We ran PW91 on paraelectric hexagonal YMnO3 in P63/mmc and found that its magnetic moment per atom is 0.80 Bohr magnetons per atom. Measurements on YMnO3 (hexagonal, P63cm) find a saturation moment per atom of 0.04 μB (in a saturating field, average per Mn over oxygen-deficient strained film on Al2O3 with coexisting ferromagnetic and antiferromagnetic regions, SQUID magnetometry).

We ran r2SCAN on ThOs₂Si₂ in I4/mmm (uniaxial ε_[001] = +3%, ε_⊥ = 0) and found that its minimum optical phonon frequency ω_min at the Γ point (imaginary modes negative) is 89.52 1/cm.

When TiNbCo₆ in P6̄m2 is calculated with PBEsol, the electronic density of states near the Fermi level (within about 0.2 eV) is 1.165 states/eV per atom and the maximum site-projected spin moment is 0.000 μB.

When InBAsSb in R3m is calculated with LDA, the formation energy per atom is 0.15 eV atom⁻¹.

When Ga₃PAs₂ in Imm2 is calculated with PBE, the effective mass of electrons is 0.04 m0.

When rock-salt TaC in Fm-3m is calculated with PBE, the c44 is 178.2 GPa. Experiment gives TaC (Fm-3m) a C44 of 190 GPa (B1, single crystal, neutron data).

When TiHf₂O₆ in C222 ([100], [010] shear strain component = +3.6%) is calculated with PBE, the calculated minimum direct band gap is 4.362 eV.

We ran PBE+U on Cu₂CrNb₂O₈ in C2/c and found that its magnetic moment per atom is 0.31 Bohr magnetons per atom.

We ran revPBE on rhombohedral BiAlO₃ in R3c (biaxial ε_∥ = -1%, (0001) plane) and found that its calculated minimum direct band gap is 3.055 eV.

We ran PBEsol on ZnSnO3 in C2/m (+2% uniaxial strain along [010]) and found that its lattice parameter a is 12.74 Å, its length of lattice vector b is 3.305 Å, its cell length c is 6.051 Å, its ρ_calc is 6.241 g/cm^3, its mean nearest-neighbour distance is 1.964 Å and its distance from oxygen to the closest atom in its first coordination shell is 1.922 Å.

When CdHgSSe in R3m (ε_[0001] = +0.8%, uniaxial) is calculated with PET-OMAD-S (machine-learned potential), the volume per atom is 26.8 Å³ per atom.

We ran PBEsol on Ga3Al2P5 in R3m and found that its effective mass of electrons is 0.36 m0.

When FeCoNi₂ in Cmmm (in the FeCoPt₂ lattice) is calculated with LDA, the magnetic moment per atom is 1.53 Bohr magnetons per atom.

We ran LDA on VReS₄ in P6̄m2 (pressurized to 2 GPa) and found that its electronic density of states near the Fermi level (within about 0.2 eV) is 0.836 states/eV per atom.

When Fe₉Pt₂Co in P4/mmm is calculated with r2SCAN (remark: doubtful: it includes the strain energy of another functional's geometry), the formation energy per atom is -0.17 eV atom⁻¹.

We ran LDA on a free-standing 2D crystal of PtZrSnSe₆ (in the HfZrSnSe₆ lattice) and found that its EA is 5.32 eV.

When InBN₂ in P6̄m2 is calculated with r2SCAN (remark: doubtful: it includes the strain energy of another functional's geometry), the formation energy per atom is 1.10 eV atom⁻¹.

We ran PBE on Ge5HfN8 in Pm (remark: without LO-TO splitting) and found that its highest optical phonon frequency at Γ is 917 1/cm.

We ran PBEsol on Al2AsP in R3m and found that its formation energy per atom is -0.50 eV atom⁻¹.

We ran HSE06@PBE on MgZrO3 in Cm (-3.6% biaxial strain in the (001) plane) and found that its calculated minimum direct band gap is 4.724 eV.

When SnGeC₁₄ in P4̄m2 (biaxial ε_∥ = -0.5%, (001) plane) is calculated with PBE, the minimum optical phonon frequency ω_min at the Γ point (imaginary modes negative) is 218.9 1/cm and the ⟨ε_∞⟩ is 7.117.

We ran LDA on Ga₂TeSe in P6₃mc (biaxial ε_∥ = -3%, (0001) plane) and found that its strain energy is 17.03 meV per atom and its average in-plane normal stress (+ tensile, − compressive) is -3.604 GPa.

When NbW₂SnSi₅ in Cm is calculated with r2SCAN, the ρ_calc is 8.964 g/cm^3, the mean nearest-neighbour distance is 2.629 Å, the lattice parameter a is 8.764 Å, the length of lattice vector b is 3.277 Å, the cell length c is 10.00 Å and the conventional-cell β is 111.8 °.

We ran revPBE on RuPtRh2Al8 in C2/m and found that its volume per atom is 17.6 Å³ per atom.